Simulation summary

## C13H17BrO5S (space group P2_1, monoclinic)
r²SCAN+rVV10 results
average QTAIM charge of C: 0.17 e
average QTAIM charge of H: 0.06 e
average QTAIM charge of O: -1.27 e
average QTAIM charge of S: 3.23 e
average QTAIM charge of Br: -0.24 e

## Nb2Se (space group P4/nmm, tetragonal)
r²SCAN+rVV10 results
imaginary part of the interband dielectric function at 3 eV: 14
imaginary part of the interband dielectric function at 5 eV: 12

## (NH4)2TiP4O13 (space group P-1, triclinic)
r²SCAN+rVV10 results
hole effective mass mh* at 16° from [100]: 13 m0
hole effective mass mh* at 18° from the b* axis: 36 m0

## Zr6CN3 (space group R3, rhombohedral)
DFT (r2SCAN) results
real permittivity ε′ at 633 nm: 2.0
imaginary permittivity ε″ at 633 nm: 12